DFT results

Compound & System & Method & Remark & Result \\
\hline
o-ZrO2 (Pca2₁, polar) & (011) film at -2% biaxial strain & LDA & not checked against measurements & lattice constant a 5.109 Å; b 5.025 Å; lattice parameter c 5.023 Å \\
Ce-substituted Pca2₁ HfO2, 25% of cation sites & stress-free, one quasi-random Hf24Ce8O64 cell & r2SCAN+rVV10 & - & lattice constant a 5.305 Å; b 5.138 Å; lattice parameter c 5.162 Å \\
halite-type Ga0.75Sc0.25N with aluminum replacing 33.3% of the host cations & stress-free, one quasi-random Ga20Al16Sc12N48 cell & PBEsol & - & lattice constant a 4.240 Å \\
TiO2 in the anatase structure with Ti-site substitution of 4 Hf per 8 f.u. & one quasi-random cell, stress-free, space group P21, the ideal anatase cell's axes a ≤ b & PBEsol & not checked against measurements & a 3.880 Å; lattice constant b 3.880 Å; c 10.072 Å; volume per formula unit 37.91 Å³; largest deviation of α, β or γ from 90° 0.2 deg \\
polar orthorhombic (space group No. 29, Pca2_1) ZrO2 containing Ta on 12.5% of cation sites and compensating cation-site vacancies on 3.12% of cation sites & stress-free, one quasi-random Zr27Ta4O64 cell & LDA & not checked against measurements & lattice constant a 5.198 Å; b 4.988 Å; lattice parameter c 5.014 Å \\
Zn/Zr co-substituted AlN in the layered hexagonal phase, kept flat, with cation-site fractions of 16.7% and 16.7%, respectively & stress-free, one quasi-random Al32Zn8Zr8N48 cell & PBEsol & not checked against measurements & lattice constant a 3.395 Å; lattice parameter c 4.353 Å \\
rock salt Al0.67Sc0.33N with Gd on 2.08% of the cation sites & stress-free, one quasi-random Al31Sc16GdN48 cell & PBEsol & not checked against measurements & lattice constant a 4.237 Å \\
perovskite-phase SrHfO3 with Y occupying 1 of the Hf sites and F occupying 1 of the O sites in 8 formula units & lowest arrangement found, stress-free, space group P1, pseudocubic axes a ≤ b ≤ c & r2SCAN+rVV10 & not checked against measurements & a 4.096 Å; lattice constant b 4.098 Å; c 4.099 Å; volume per formula unit 68.82 Å³; avg. ∠M–X–M (X = anion linking MX₆ octahedra) 155.7 deg; largest deviation of α, β or γ from 90° 0.4 deg \\